Simulation summary

Task: estimate the r2SCAN+rVV10 result for As3Cr2Y (R-3c, no. 167).
Answer: formation energy from the elements -0.70 eV atom⁻¹

Q: What does HSE06+D3 give for Cl6PtW (C2/m, no. 12)?
A: The formation energy from the elements is -0.76 eV atom⁻¹.

Task: estimate the r²SCAN result for AlGeMnSm (Cmcm, no. 63).
Answer: formation energy from the elements -0.60 eV atom⁻¹

Task: estimate the r2SCAN+U result for BaMnO2 (Pnma).
Answer: formation energy from the elements -2.45 eV atom⁻¹